DFT results

Q: What does HSE06 (relaxed in HSE06) give for a +2 charged peroxide defect (self-trapped holes) in amorphous InGaZnO4 with a low density of 5.53 g cm⁻³ (on atoms within a few Å of an O site at the top of the valence band, originally bonded to Ga at 2.00 Å, Zn at 2.06 Å, In at 2.08 Å, In at 2.16 Å) (remark: a learned potential made the glass; not checked against measurements, and a related check on crystals missed; one site in one model; includes a lasting rearrangement of the glass; a lower form of another sort isn't counted)?
A: The effective correlation energy U is -0.22 eV.